Simulation summary

monoclinic ZrSi5Ge5C (Cm) / PBEsol / mean distance from the Zr site to its 2 nearest neighbours 2.210 Å